First-principles data

* MgO$_{2}$Pb (100) surface in P4/nmm, #129, thickness t = 6.0 Å: PBEsol electron affinity (EA) 3.14 eV
* C$_{4}$NbTa$_{2}$Ti in P2/m, #10, neutral $\mathrm{Va_{Ti}}$ defect, 32-atom simulation cell: rSCAN DOS near E$_{F}$ (about ±0.4 eV) 0.262 states/eV per atom
* CNTi$_{2}$ (110) surface in P4/mmm, #123, thickness t = 8.6 Å: PBE WF 3.61 eV
* AgAl6 in C2/m, (100) surface, 4.3 Å film: PBE DOS near E$_{F}$ (about ±0.2 eV) 0.519 states/eV per atom
* Al$_{2}$InN$_{4}$Sc (11-20) surface in P3m1, #156, thickness t = 8.3 Å: PBE calculated electronic band gap 1.44 eV
* C$_{2}$CaMgN$_{4}$ in C2/m, #12, $\mathrm{Sr_{Ca}}$ defect, site fraction 1/4: HSEsol calculated maximum bandgap in the neighbourhood of the Fermi energy 4.639 eV, calculated E$_{LUMO}$ − E$_{HOMO}$ 4.639 eV
* NiPt (100) surface in C2/m, #12, thickness t = 8.7 Å: PBE DOS near E$_{F}$ (about ±0.2 eV) 1.627 states/eV per atom, spin polarization near E$_{F}$ -63.08 %, largest on-site spin moment 0.858 Bohr magnetons
* NiRu (110) surface in P4/mmm, #123, thickness t = 9.2 Å: PBE WF 4.84 eV